Relaxed structures from a DFT study of IrAl3 (P63/mmc); Na3As-type structure, in shear on (0001) along [-12-10]

They can include metastable forms, forms that only their symmetry keeps from distorting, and reference structures, such as a clean host or a free molecule. Many lattices were held, and may come from another functional.

The crystal (IrAl3), relaxed in r2SCAN with its shear strain held at 1.4% and its other strains free:
{"group": "C2/c", "cell": {"a": 4.268, "b": 7.391, "c": 7.738, "beta": 90.8}, "sites": [["Al", "4e", 0, 0, 0.25], ["Al", "8f", 0.0004, 0.3333, 0.0798], ["Ir", "4e", 0, 0.3334, 0.75]]}

The crystal (IrAl3), relaxed in r2SCAN with its shear strain held at 3.5% and its other strains free:
{"group": "C2/c", "cell": {"a": 4.27, "b": 7.391, "c": 7.742, "beta": 92.0}, "sites": [["Al", "4e", 0, 0, 0.75], ["Al", "8f", 0.001, 0.3333, 0.5798], ["Ir", "4e", 0, 0.3336, 0.25]]}

The crystal (IrAl3), relaxed in r2SCAN with its shear strain held at 7% and its other strains free:
{"group": "C2/c", "cell": {"a": 4.282, "b": 7.383, "c": 7.755, "beta": 94.0}, "sites": [["Al", "4e", 0, 0.0002, 0.75], ["Al", "8f", 0.0022, 0.3331, 0.0796], ["Ir", "4e", 0, 0.3348, 0.75]]}

The crystal (IrAl3), relaxed in r2SCAN with its shear strain held at 10.5% and its other strains free:
{"group": "C2/c", "cell": {"a": 4.3, "b": 7.371, "c": 7.778, "beta": 96.0}, "sites": [["Al", "4e", 0, 0.0004, 0.25], ["Al", "8f", 0.0036, 0.3327, 0.5794], ["Ir", "4e", 0, 0.3365, 0.25]]}

The crystal (IrAl3), relaxed in r2SCAN with its shear strain held at 14% and its other strains free:
{"group": "C2/c", "cell": {"a": 4.323, "b": 7.359, "c": 7.81, "beta": 97.97}, "sites": [["Al", "4e", 0, 0.0004, 0.75], ["Al", "8f", 0.0054, 0.3324, 0.079], ["Ir", "4e", 0, 0.3385, 0.75]]}

The crystal (IrAl3), relaxed in r2SCAN with its shear strain held at 17.5% and its other strains free:
{"group": "C2/c", "cell": {"a": 4.353, "b": 7.342, "c": 7.856, "beta": 99.92}, "sites": [["Al", "4e", 0, 0.0001, 0.25], ["Al", "8f", 0.0073, 0.332, 0.5783], ["Ir", "4e", 0, 0.3408, 0.25]]}

The crystal (IrAl3), relaxed in r2SCAN with its shear strain held at 21% and its other strains free:
{"group": "C2/c", "cell": {"a": 4.395, "b": 7.307, "c": 7.925, "beta": 101.83}, "sites": [["Al", "4e", 0, 0.0002, 0.25], ["Al", "8f", 0.0097, 0.331, 0.0772], ["Ir", "4e", 0, 0.3443, 0.75]]}

The crystal (IrAl3), relaxed in r2SCAN with its shear strain held at 24.5% and its other strains free:
{"group": "C2/c", "cell": {"a": 4.437, "b": 7.278, "c": 8.009, "beta": 103.69}, "sites": [["Al", "4e", 0, 0.0009, 0.75], ["Al", "8f", 0.0121, 0.33, 0.5756], ["Ir", "4e", 0, 0.3473, 0.25]]}

The crystal (IrAl3), relaxed in r2SCAN with its shear strain held at 31.5% and its other strains free:
{"group": "C2/c", "cell": {"a": 4.529, "b": 7.212, "c": 8.089, "beta": 104.99}, "sites": [["Al", "4e", 0, 0.2452, 0.25], ["Al", "8f", 0.1965, 0.0779, 0.9288], ["Ir", "4e", 0, 0.3979, 0.75]]}

The crystal (IrAl3), relaxed in r2SCAN with its shear strain held at 35% and its other strains free:
{"group": "C2/c", "cell": {"a": 4.595, "b": 7.164, "c": 8.04, "beta": 103.57}, "sites": [["Al", "4e", 0, 0.2429, 0.25], ["Al", "8f", 0.2036, 0.0758, 0.9324], ["Ir", "4e", 0, 0.3948, 0.75]]}

The crystal (IrAl3), relaxed in r2SCAN with its shear strain held at 28% and its other strains free:
{"group": "C2/c", "cell": {"a": 4.479, "b": 7.249, "c": 8.094, "beta": 105.53}, "sites": [["Al", "4e", 0, 0.0027, 0.25], ["Al", "8f", 0.0148, 0.3291, 0.0737], ["Ir", "4e", 0, 0.3496, 0.75]]}

The crystal (IrAl3), relaxed in PBEsol with its shear strain held at 1.4% and its other strains free:
{"group": "C2/c", "cell": {"a": 4.269, "b": 7.395, "c": 7.735, "beta": 90.8}, "sites": [["Al", "4e", 0, 0, 0.25], ["Al", "8f", 0.0004, 0.3333, 0.0792], ["Ir", "4e", 0, 0.3333, 0.75]]}

The crystal (IrAl3), relaxed in PBEsol with its shear strain held at 3.5% and its other strains free:
{"group": "C2/c", "cell": {"a": 4.27, "b": 7.397, "c": 7.739, "beta": 92.0}, "sites": [["Al", "4e", 0, 0, 0.75], ["Al", "8f", 0.001, 0.3333, 0.5792], ["Ir", "4e", 0, 0.3334, 0.25]]}

The crystal (IrAl3), relaxed in PBEsol with its shear strain held at 7% and its other strains free:
{"group": "C2/c", "cell": {"a": 4.282, "b": 7.388, "c": 7.752, "beta": 94.0}, "sites": [["Al", "4e", 0, 0.0003, 0.75], ["Al", "8f", 0.0021, 0.333, 0.079], ["Ir", "4e", 0, 0.3348, 0.75]]}

The crystal (IrAl3), relaxed in PBEsol with its shear strain held at 10.5% and its other strains free:
{"group": "C2/c", "cell": {"a": 4.306, "b": 7.368, "c": 7.774, "beta": 96.0}, "sites": [["Al", "4e", 0, 0.001, 0.25], ["Al", "8f", 0.0037, 0.3324, 0.5787], ["Ir", "4e", 0, 0.3374, 0.25]]}

The crystal (IrAl3), relaxed in PBEsol with its shear strain held at 14% and its other strains free:
{"group": "C2/c", "cell": {"a": 4.334, "b": 7.35, "c": 7.806, "beta": 97.97}, "sites": [["Al", "4e", 0, 0.0013, 0.75], ["Al", "8f", 0.0058, 0.3318, 0.0782], ["Ir", "4e", 0, 0.3399, 0.75]]}

The crystal (IrAl3), relaxed in PBEsol with its shear strain held at 17.5% and its other strains free:
{"group": "C2/c", "cell": {"a": 4.371, "b": 7.323, "c": 7.853, "beta": 99.93}, "sites": [["Al", "4e", 0, 0.0016, 0.75], ["Al", "8f", 0.008, 0.3309, 0.0774], ["Ir", "4e", 0, 0.3434, 0.75]]}

The crystal (IrAl3), relaxed in PBEsol with its shear strain held at 21% and its other strains free:
{"group": "C2/c", "cell": {"a": 4.413, "b": 7.289, "c": 7.922, "beta": 101.83}, "sites": [["Al", "4e", 0, 0.0017, 0.75], ["Al", "8f", 0.0103, 0.3298, 0.0762], ["Ir", "4e", 0, 0.3472, 0.75]]}

The crystal (IrAl3), relaxed in PBEsol with its shear strain held at 24.5% and its other strains free:
{"group": "C2/c", "cell": {"a": 4.454, "b": 7.26, "c": 8.002, "beta": 103.7}, "sites": [["Al", "4e", 0, 0.0012, 0.75], ["Al", "8f", 0.0126, 0.3286, 0.0745], ["Ir", "4e", 0, 0.3504, 0.75]]}

The crystal (IrAl3), relaxed in PBEsol with its shear strain held at 31.5% and its other strains free:
{"group": "C2/c", "cell": {"a": 4.55, "b": 7.193, "c": 8.076, "beta": 105.17}, "sites": [["Al", "4e", 0, 0.2481, 0.25], ["Al", "8f", 0.1972, 0.0762, 0.9297], ["Ir", "4e", 0, 0.3943, 0.75]]}

The crystal (IrAl3), relaxed in PBEsol with its shear strain held at 35% and its other strains free:
{"group": "C2/c", "cell": {"a": 4.614, "b": 7.151, "c": 8.011, "beta": 103.77}, "sites": [["Al", "4e", 0, 0.2539, 0.75], ["Al", "8f", 0.203, 0.4259, 0.4327], ["Ir", "4e", 0, 0.1089, 0.25]]}

The crystal (IrAl3), relaxed in PBEsol with its shear strain held at 28% and its other strains free:
{"group": "C2/c", "cell": {"a": 4.497, "b": 7.231, "c": 8.084, "beta": 105.54}, "sites": [["Al", "4e", 0, 0.0001, 0.25], ["Al", "8f", 0.0149, 0.3276, 0.0726], ["Ir", "4e", 0, 0.3529, 0.75]]}

The crystal (IrAl3), relaxed in RPBE with its shear strain held at 1.4% and its other strains free:
{"group": "C2/c", "cell": {"a": 4.319, "b": 7.48, "c": 7.832, "beta": 90.8}, "sites": [["Al", "4e", 0, 0, 0.75], ["Al", "8f", 0.0004, 0.3333, 0.5791], ["Ir", "4e", 0, 0.3333, 0.25]]}

The crystal (IrAl3), relaxed in RPBE with its shear strain held at 3.5% and its other strains free:
{"group": "C2/c", "cell": {"a": 4.32, "b": 7.482, "c": 7.835, "beta": 92.0}, "sites": [["Al", "4e", 0, 0.0001, 0.25], ["Al", "8f", 0.0011, 0.3333, 0.0791], ["Ir", "4e", 0, 0.3334, 0.75]]}

The crystal (IrAl3), relaxed in RPBE with its shear strain held at 7% and its other strains free:
{"group": "C2/c", "cell": {"a": 4.335, "b": 7.468, "c": 7.849, "beta": 94.0}, "sites": [["Al", "4e", 0, 0.0004, 0.75], ["Al", "8f", 0.0024, 0.3329, 0.0789], ["Ir", "4e", 0, 0.3352, 0.75]]}

The crystal (IrAl3), relaxed in RPBE with its shear strain held at 10.5% and its other strains free:
{"group": "C2/c", "cell": {"a": 4.361, "b": 7.447, "c": 7.873, "beta": 95.99}, "sites": [["Al", "4e", 0, 0.0011, 0.25], ["Al", "8f", 0.0042, 0.3323, 0.5786], ["Ir", "4e", 0, 0.3379, 0.25]]}

The crystal (IrAl3), relaxed in RPBE with its shear strain held at 14% and its other strains free:
{"group": "C2/c", "cell": {"a": 4.392, "b": 7.425, "c": 7.906, "beta": 97.97}, "sites": [["Al", "4e", 0, 0.0015, 0.25], ["Al", "8f", 0.0064, 0.3316, 0.5781], ["Ir", "4e", 0, 0.3407, 0.25]]}

The crystal (IrAl3), relaxed in RPBE with its shear strain held at 17.5% and its other strains free:
{"group": "C2/c", "cell": {"a": 4.43, "b": 7.395, "c": 7.961, "beta": 99.91}, "sites": [["Al", "4e", 0, 0.0018, 0.25], ["Al", "8f", 0.0087, 0.3306, 0.5772], ["Ir", "4e", 0, 0.3442, 0.25]]}

The crystal (IrAl3), relaxed in RPBE with its shear strain held at 21% and its other strains free:
{"group": "C2/c", "cell": {"a": 4.471, "b": 7.364, "c": 8.036, "beta": 101.81}, "sites": [["Al", "4e", 0, 0.0019, 0.25], ["Al", "8f", 0.0109, 0.3294, 0.5759], ["Ir", "4e", 0, 0.348, 0.25]]}

The crystal (IrAl3), relaxed in RPBE with its shear strain held at 24.5% and its other strains free:
{"group": "C2/c", "cell": {"a": 4.508, "b": 7.341, "c": 8.118, "beta": 103.67}, "sites": [["Al", "4e", 0, 0.001, 0.75], ["Al", "8f", 0.0131, 0.3284, 0.0743], ["Ir", "4e", 0, 0.3505, 0.75]]}

The crystal (IrAl3), relaxed in RPBE with its shear strain held at 31.5% and its other strains free:
{"group": "C2/c", "cell": {"a": 4.604, "b": 7.27, "c": 8.201, "beta": 105.11}, "sites": [["Al", "4e", 0, 0.2473, 0.25], ["Al", "8f", 0.1981, 0.0759, 0.9301], ["Ir", "4e", 0, 0.3948, 0.75]]}

The crystal (IrAl3), relaxed in RPBE with its shear strain held at 35% and its other strains free:
{"group": "C2/c", "cell": {"a": 4.666, "b": 7.227, "c": 8.146, "beta": 103.67}, "sites": [["Al", "4e", 0, 0.2551, 0.75], ["Al", "8f", 0.2039, 0.426, 0.4333], ["Ir", "4e", 0, 0.1077, 0.25]]}

The crystal (IrAl3), relaxed in RPBE with its shear strain held at 28% and its other strains free:
{"group": "C2/c", "cell": {"a": 4.553, "b": 7.309, "c": 8.204, "beta": 105.5}, "sites": [["Al", "4e", 0, 0.0005, 0.25], ["Al", "8f", 0.0154, 0.3273, 0.0723], ["Ir", "4e", 0, 0.3528, 0.75]]}
